DFT results

We ran HSE06 on substitutional Sn on the In site (Sn$_{In}$) in Ga$_{2}$InN$_{3}$ [Cmc2$_{1}$] and found that its E(+1/0) - E$_{VBM}$ is 2.15 eV and its E$_{CBM}$ - E(+1/0) is 0.02 eV.
We ran DD-RSH-CAM on a H interstitial defect (H$_{i}$) in Al$_{3}$GaN$_{4}$ [Pm] and found that its E(+1/-1) - E$_{VBM}$ is 3.66 eV and its E$_{CBM}$ - E(+1/-1) is 2.04 eV.
We ran DD-RSH-CAM on N on Te's site in Mg2CdZn2Te5 [I-4m2] (site 2c at 0 0.5 0.25) and found that its E(0/-1) - E$_{VBM}$ is 0.12 eV and its E$_{CBM}$ - E(0/-1) is 2.76 eV.
When a Fe interstitial defect (Fe$_{i}$) in zinc-blende InSb [F$\bar{4}$3m] is calculated with r²SCAN+rVV10 with HSE06 band edges (remark: further charges may be stable), the E(+2/+1) - E$_{VBM}$ is 0.09 eV and the E$_{CBM}$ - E(+2/+1) is 0.27 eV.